Computed values

DD-RSH-CAM gives an interstitial H atom in cubic diamond (carbon) a shortest H–C bond length, q = +1 of 1.15 Å, a shortest H–C bond length, q = 0 of 1.12 Å and a shortest H–C bond length, q = -1 of 1.15 Å.
scalar-relativistic r2SCAN predicts that the isolated neutral P–Os diatomic system (lowest electronic state found, classical scattering by the repulsive part of the potential, by centre-of-mass energy) (remark: not checked against measurements) has an elastic momentum-transfer cross section Qm at 100 eV of 3.92 Å², an elastic momentum-transfer cross section Qm at 300 eV of 2.48 Å², an elastic momentum-transfer cross section Qm at 1000 eV of 1.32 Å² and an elastic momentum-transfer cross section Qm at 3000 eV of 0.674 Å².
r2SCAN+rVV10//rev-vdW-DF2 predicts that the net ALD reaction MoBr₄(g) + 4 SiH₃N(CH₃)₂(g) → MoSi₂(s) + 8 H₂(g) + 2 SiBr₂(g) + 4 CH₃NCH₂(g) (remark: this method missed its lab check, putting depositions too far uphill) has a reaction energy without zero-point or thermal corrections of 6.04 eV, a reaction Gibbs energy at 200 °C with all gaseous species at partial pressures of 1 bar of -0.28 eV, a reaction Gibbs energy at 300 °C with all gaseous species at partial pressures of 1 bar of -1.39 eV and a reaction Gibbs energy at 400 °C with all gaseous species at partial pressures of 1 bar of -2.51 eV.
DD-r2SCAN gives Ir on Hf's site in monoclinic HfO2 in P21/c (net spin 1 μB at charge -4 and 0 μB at charge -5, in a metastable form at charge -4) (remark: it has rearranged away from the named sites; one charge is never the lowest (negative U); an unsure charge correction; the host also self-traps holes; such values missed their lab check) a vertical luminescence energy for valence-band hole capture, initial defect charge -5 of 3.87 eV and an E_abs for hole photoemission to the valence band from q = -4 (vertical) of 6.15 eV.
r2SCAN meta-GGA predicts that an O atom (bonded to 3 In and 1 Ga; 3.42 Å from the defect) at an O vacancy holding one H (charge +1; as H on metal; the missing O was bonded to 2 In and 1 Ga; nearest metals Ga at 1.6 Å, In at 2.2 Å, In at 2.6 Å, In at 3.2 Å and In at 3.6 Å) in amorphous phase of In-Ga-Zn-O with 3:1:1 cation stoichiometry (remark: such values missed their lab check; a learned potential made the glass) has a nuclear quadrupole coupling constant C_Q of ¹⁷O of -1.77 MHz and an asymmetry parameter of the nuclear quadrupole interaction of 0.36.
PBEsol on r2SCAN geometries gives a lattice O atom given an initial recoil energy in aluminum oxide (corundum structure, bonded to 4 Al, 190-atom cell at 0 K, kicked about 3° off the line of one of its bonds, towards that neighbour, 3° from pointing at a bonded neighbour, 120° from the c axis, on a line that passes 0.1 Å from the Al atom 1.9 Å ahead, one trajectory after a recoil of 42.8 eV) (remark: not checked against measurements) a stored defect energy after relaxation of 5.91 eV.
CCSD(T)//ωB97X-D3(BJ) gives the polar dissociation of an isolated CHF₂Cl molecule to CHF₂⁺ and Cl⁻ by electron impact (remark: not checked against measurements) a thermochemical threshold Eth(0 K) of 8.79 eV.
LAK on r2SCAN geometries predicts that an In atom (bonded to 6 O at 2.06 to 2.34 Å) in low-density amorphous InGaZnO₄ (5.24 g/cm³) (defect-free, quenched sample 8) (remark: such values missed their lab check, which had only other elements; a learned potential made the glass) has a ¹¹⁵In NQCC (C_Q) of -211 MHz.